β-Si₃N₄, Ge(Si), neutral | PBEsol (partly with r2SCAN force constants) + T-matrix (remark: not checked against measurements; this method makes the pure crystal's conductivity far too high) | lowest resonant phonon-scattering frequency, sharp or broad, from the scattering phase shifts: 6.4 THz
wurtzite AlN (space group P63mc), interstitial Ni, neutral | r2SCAN + T-matrix (remark: not checked against measurements) | lowest resonant phonon-scattering frequency, sharp or broad, from the scattering phase shifts: 4.7 THz
4H-SiC (space group P6₃mc), vacancy on C's site, 4H polytype, quasi-cubic (k) C site, charge +2 | PBEsol (partly with r2SCAN force constants) + T-matrix (remark: not checked against measurements; the defect's scattering is probably a little low; a charged defect's resonance can depend on the cell's size; from a small supercell, whose images affect the defect strongly; a lower structure may have been missed; this charge state may not be the stable one) | lowest resonant phonon-scattering frequency, sharp or broad, from the scattering phase shifts: 4.7 THz
β-Ga₂O₃, Bi(Ga), octahedral Ga site, neutral | PBEsol (partly with r2SCAN force constants) + T-matrix (remark: not checked against measurements) | lowest resonant phonon-scattering frequency, sharp or broad, from the scattering phase shifts: 1.4 THz
Si-I, Ir(Si), neutral, 1 unpaired electron | PBEsol (partly with r2SCAN force constants) + T-matrix (remark: not checked against measurements; leaves out scattering by the defect's spin or reorientation; rough, as its electronic state depends on the k-points) | lowest resonant phonon-scattering frequency, sharp or broad, from the scattering phase shifts: 1.8 THz
cubic BAs (space group F4̄3m), Cr(B), charge +1, 2 unpaired electrons | r2SCAN + T-matrix (remark: not checked against measurements; leaves out scattering by the defect's spin or reorientation) | lowest resonant phonon-scattering frequency, sharp or broad, from the scattering phase shifts: 3.0 THz
cubic diamond (C), Clᵢ, charge +1 | r2SCAN + T-matrix (remark: not checked against measurements) | lowest resonant phonon-scattering frequency, sharp or broad, from the scattering phase shifts: 5.6 THz
zinc blende InP, vacancy on P's site, charge +3 | r2SCAN + T-matrix (remark: not checked against measurements; the defect's scattering is probably a little low; a charged defect's resonance can depend on the cell's size; a lower structure may have been missed; this charge state may not be the stable one) | lowest resonant phonon-scattering frequency, sharp or broad, from the scattering phase shifts: 1.7 THz